Relaxed structures from a DFT study of a 6-layer stack of WSe2 in AbA BcB CaC BcB CaC BcB stacking; sites lettered from the bottom, anions in capitals

They can include metastable forms, forms that only their symmetry keeps from distorting, and reference structures, such as a clean host or a free molecule. Many lattices were held, and may come from another functional.

A free-standing sheet (12 Se and 6 W atoms), relaxed in r2SCAN+rVV10:
18
Lattice="2.8606 -1.6516 0 2.8606 1.6516 0 0 0 51" pbc="T T F"
Se 0 0 7.321
W 1.907 0 8.988
Se 0 0 10.656
Se 1.907 0 13.932
W 3.814 0 15.598
Se 1.907 0 17.267
Se 3.814 0 20.532
W 0 0 22.2
Se 3.814 0 23.867
Se 1.907 0 27.132
W 3.814 0 28.8
Se 1.907 0 30.468
Se 3.814 0 33.734
W 0 0 35.402
Se 3.814 0 37.069
Se 1.907 0 40.344
W 3.814 0 42.012
Se 1.907 0 43.679

A free-standing sheet (12 Se and 6 W atoms), relaxed in rev-vdW-DF2:
18
Lattice="2.857 -1.6495 0 2.857 1.6495 0 0 0 51" pbc="T T F"
Se 0 0 7.415
W 1.905 0 9.101
Se 0 0 10.79
Se 1.905 0 13.973
W 3.809 0 15.66
Se 1.905 0 17.349
Se 3.809 0 20.532
W 0 0 22.22
Se 3.809 0 23.907
Se 1.905 0 27.092
W 3.809 0 28.78
Se 1.905 0 30.468
Se 3.809 0 33.652
W 0 0 35.34
Se 3.809 0 37.027
Se 1.905 0 40.21
W 3.809 0 41.898
Se 1.905 0 43.584

A free-standing sheet (12 Se and 6 W atoms), relaxed in optB86b-vdW:
18
Lattice="2.855 -1.6483 0 2.855 1.6483 0 0 0 51" pbc="T T F"
Se 0 0 7.378
W 1.903 0 9.065
Se 0 0 10.754
Se 1.903 0 13.95
W 3.807 0 15.638
Se 1.903 0 17.328
Se 3.807 0 20.524
W 0 0 22.212
Se 3.807 0 23.901
Se 1.903 0 27.098
W 3.807 0 28.787
Se 1.903 0 30.476
Se 3.807 0 33.673
W 0 0 35.362
Se 3.807 0 37.05
Se 1.903 0 40.246
W 3.807 0 41.935
Se 1.903 0 43.622

A free-standing sheet (12 Se and 6 W atoms), relaxed in LDA:
18
Lattice="2.8167 -1.6262 0 2.8167 1.6262 0 0 0 51" pbc="T T F"
Se 0 0 7.759
W 1.878 0 9.429
Se 0 0 11.102
Se 1.878 0 14.179
W 3.756 0 15.85
Se 1.878 0 17.524
Se 3.756 0 20.61
W 0 0 22.282
Se 3.756 0 23.954
Se 1.878 0 27.044
W 3.756 0 28.717
Se 1.878 0 30.39
Se 3.756 0 33.477
W 0 0 35.149
Se 3.756 0 36.822
Se 1.878 0 39.898
W 3.756 0 41.572
Se 1.878 0 43.242
